Within HISS, the V_O+H complex in a-SnZnO with Sn:Zn = 1:1 (mean across sites) (remark: a learned potential made the glass; not checked against measurements) is found to have a reaction energy per H atom for vacancy filling by H2 gas (negative if favourable), vacancy charge 0 empty and +1 filled, E_F at the conduction band minimum of 0.09 eV and a reaction energy per H atom for vacancy filling by H2 gas (negative if favourable), vacancy charge +2 empty and +1 filled, E_F at the conduction band minimum of -0.91 eV. an O vacancy holding one H in amorphous In-Nb oxide (In:Nb = 5:1) (mean over sites) was studied in r2SCAN (remark: a learned potential made the glass; not checked against measurements), where its reaction energy per H atom for vacancy filling by H2 gas (negative if favourable), vacancy charge 0 empty and +1 filled, E_F at the conduction band minimum equals -0.44 eV and its reaction energy per H atom for vacancy filling by H2 gas (negative if favourable), vacancy charge +2 empty and +1 filled, E_F at the conduction band minimum equals 0.07 eV.